Simulation summary

Within r2SCAN+rVV10, one silicon atom on free-standing monolayer hexagonal BN with a B monovacancy whose 3 surrounding atoms are replaced by O (at the maximum of the minimum-energy path through the sheet) (remark: bonds of the sheet break open) is found to have a distance d from the membrane midplane of 0.01 angstrom, a Bader net charge Q_Si of 1.95 e, a PAW-sphere magnetic moment of Si of 0.00 Bohr magnetons, a shortest guest–sheet Si–O distance of 1.68 angstrom, a shortest guest–sheet Si–B distance of 1.88 angstrom and a max. atomic displacement (sheet) of 2.03 angstrom.

Within r2SCAN+rVV10, Cu(100) + 23.7 F/nm² (adsorbed on the bare surface) (in-plane supercell area: 1.01 nm2) (remark: a rebuilt layer, which a real surface needn't reach; from a provisional projection) is found to have a mean ICOHP of the intact Cu–Cu back bonds before modification, for surface Cu bonded to 1 F of the added atoms of -0.83 eV and a post-modification mean ICOHP of surviving Cu-Cu back bonds at surface Cu bonded to 1 added F of -0.84 eV.

Within binary-encounter-Bethe (BEB) theory on G0W0 levels//ωB97X-D3(BJ), gaseous Y(NH2)3 (name: triamidoyttrium) (remark: not checked against measurements) is found to have an electron-impact total ionization cross section (TICS) at 10 eV of 0.519 Å², an electron-impact total ionization cross section (TICS) at 12 eV of 1.57 Å², an electron-impact total ionization cross section (TICS) at 15 eV of 3.48 Å², an electron-impact total ionization cross section (TICS) at 20 eV of 6.57 Å², an electron-impact total ionization cross section (TICS) at 30 eV of 10.4 Å² and an electron-impact total ionization cross section (TICS) at 50 eV of 13.6 Å².

An O atom (bonded to 3 In at 2.07 to 2.11 Å) (the higher in coupling of 2 such) in amorphous In2O3 (defect-free, quenched sample 7) was studied in HSE06 on r2SCAN geometries (remark: such values missed their lab check; a learned potential made the glass), where its ¹⁷O C_Q equals 5.11 MHz.

OOH adsorbed on Rh(111) precovered with 9.9 CO per nm² (1.01 nm² cell) was studied in rev-vdW-DF2 (remark: this method missed its lab check on clean surfaces; an adsorbed state may be short-lived), where its formation energy with H$_{2}$O(g) and H$_{2}$(g) as reference states equals 3.48 eV.

Within r2SCAN+rVV10, one H2O molecule in boron-doped amorphous silica (4 B per 15 Si, Si$_{30}$B$_{8}$O$_{72}$ supercell) (at one cell's bottleneck, in a ring of 6 Si, 4 B and 10 O atoms, centred 1.55 Å from the nearest atom of the undisturbed glass, closest contact H to O 1.86 Å) (remark: not checked against measurements; the glass is a bond-switching model; a lower path may be missing) is found to have a bottleneck energy of the easiest permeation path through the glass, relative to the permeant in vacuum of 0.10 eV, a diffusion barrier (highest point on the lowest-barrier path through the glass, relative to the lowest-energy site) of 0.95 eV and a ΔZPE (permeation barrier) of 0.09 eV.

Within ωB97M-V//r2SCAN+rVV10, the etch step *OH + *OH → *O + H2O(g) (H2O forming from OH and a neighbouring OH; once the site has reacted with 2 HF) on bare m-ZrO$_{2}$($\bar{1}$11) surface (in-plane supercell area: 1.33 nm2) (remark: not checked against measurements; a better way to the gas may need less; the initial surface may have a lower form) is found to have an overall barrier height with desorption, max(E$_{j}$ − E$_{i}$) for state j after state i of 2.95 eV.

An O atom (bonded to 2 In and 2 Ga; to 2 In and 1 Ga without the defect; 2.93 Å from the defect) at an O vacancy with one H 2.9 Å away (charge -1; as H on metal; the missing O was bonded to 2 In, 1 Ga and 1 Zn; the metals nearest to the vacant site are Ga at 1.6 Å, In at 1.9 Å, Zn at 2.3 Å, In at 2.3 Å and Zn at 3.0 Å) in amorphous multicomponent oxide with In, Ga and Zn cations in a mole ratio of 2:1:1 was studied in DFT (r2SCAN) (remark: not checked against measurements; a learned potential made the glass; it may ionize in a larger cell; metals trap two of the electrons, and in HSE06 such forms are almost never as stable as charge +1; without the cell's charged background, about 0.2 eV higher per unit of positive charge; with the core hole its sign may differ), where its initial-state O 1s core-level binding energy shift relative to the O average in the defect-free film equals -0.66 eV and its O 1s binding energy shift without final-state effects, relative to the same atom in the absence of the defect equals 0.12 eV.

the reaction Si$_{3}$H$_{8}$* → SiH$_{3}$SiH$_{2}$* + SiH$_{3}$* on Si-terminated tetragonal MoSi$_{2}$(112) precovered with 1.8 C$_{6}$H$_{6}$ per nm² (periodic surface cell of 1.65 square nanometres) was studied in harmonic transition-state theory on RPBE//rev-vdW-DF2 (remark: only an estimate, as no saddle converged; the reactant is unbound in this method, so this means little), where its log10 of the rate constant of the forward reaction in s⁻¹ at 200 °C equals 2.8, its log10 of the rate constant of the forward reaction in s⁻¹ at 300 °C equals 4.3 and its log10 of the rate constant of the forward reaction in s⁻¹ at 400 °C equals 5.4.

The Si$_\text{Y}$-H$_\text{i}$ complex in cubic yttrium oxide (charge +2, C1 symmetry, local vibrational mode: the 2nd highest of 7, a bend or wag of H across its bond to O) was studied in RPBE at r2SCAN's lattice, where its harmonic vibrational wavenumber equals 946 cm^-1.

The reaction N-H* + Al(OMe)3 → N-Al(OMe)2* + MeOH (first ligand exchange) on β-Si$_{3}$N$_{4}$(0001) terminated with 6.0 NH$_{2}$ and 6.0 NH groups per nm² (computational cell spanning 1.50 nm^2) was studied in r2SCAN+rVV10, where its ΔE$_{ZPE}$ for the forward barrier from the adsorbed state equals -0.08 eV, its zero-point vibrational energy (ZPVE) correction to the transition state energy with respect to the isolated reactants equals -0.09 eV, its ZPE correction to the pre-reaction adsorption energy equals -0.01 eV and its change in zero-point energy from isolated reactants to isolated products equals -0.04 eV.

Within RPBE + harmonic transition-state theory on rescaled r2SCAN geometries and vibrations, N$_\text{i}$ migration in W$_{2}$C (ditungsten carbide) (space group No. 162) (stable site: N in place of C, C pushed out, fastest path inside the (001) plane, 1 bar partial pressure of N$_{2}$, dilute, no compound forming) (remark: not checked against measurements; the lowest interstitial has a host atom off its site, which may take a high barrier to reach; in the undisturbed crystal it would dissolve less, bind to vacancies more strongly and perhaps move faster; one saddle of the network is mostly a move of host atoms, with an assumed prefactor; reaching this path from the most stable site may cost more) is found to have a log10 P (permeability in atoms/m/s, T = 100 °C) of -15.4, a log10 P (permeability in atoms/m/s, T = 400 °C) of -0.8 and a log10 P (permeability in atoms/m/s, T = 800 °C) of 5.9.

Within RPBE//rev-vdW-DF2, Si3H8 adsorbed on Si-terminated C54-TiSi2(111) precovered with 15.4 F per nm² (1.36 nm² cell) (remark: the same calculation in rev-vdW-DF2 missed its lab check on clean surfaces; the surface itself rearranges; the layer rearranges into a lower form than its reference; an adsorbed state may be short-lived; it may split as it lands; the layer has a lower arrangement that the search missed; may include a further rebuilding of the surface) is found to have an adsorption energy (negative values indicate binding) of 0.15 eV.

Within ωB97X-D3(BJ), the reactant complex of the gas-phase ligand exchange YCl3 + AlH(CH3)2 → YHCl2 + Al(CH3)2Cl (singlet) is found to have an interatomic distance R(Y-Cl) for the bond cleaved during the reaction of 2.56 angstrom, a Mayer bond order (MBO) of the Y–Cl bond cleaved during the reaction of 0.62, an interatomic distance R(Al-H) for the bond cleaved during the reaction of 1.58 angstrom, a Mayer bond order (MBO) of the Al–H bond cleaved during the reaction of 0.96, an Y–H distance (bond formed in the reaction) of 4.31 angstrom and a bond order (Mayer) of the Y–H bond formed on going from reactants to products of 0.00.

GaAs (space group F-43m) (in shear on (111) along [1-10], other stresses relaxed) was studied in DFT (r2SCAN) (remark: on a k-mesh that may miss the band edges), where its calculated band gap at 38.5% shear strain equals 0.00 eV.

The N$_\text{O}$-H$_\text{i}$ complex in InGaZnO$_{4}$ (IGZO) (space group No. 10) (with an ordered cation distribution, O site with local environment 2 Ga + 2 Zn, mean neighbour distance 2.03 Å, net spin moment 1 μB when the charge is +1 and 0 μB when it is 0, in a metastable geometry when it is 0) was studied in DD-r2SCAN (remark: one charge is never the lowest (negative U); the pair isn't bound at some charges; such values missed their lab check), where its vertical photoluminescence energy for electron capture at charge +1 equals 0.55 eV, its vertical electron photoionization energy of the defect in charge state 0 equals 3.19 eV, its vertical emission energy for radiative hole capture at charge state 0 equals 0.90 eV and its Franck-Condon photoionization energy for hole release from charge +1 equals 3.53 eV.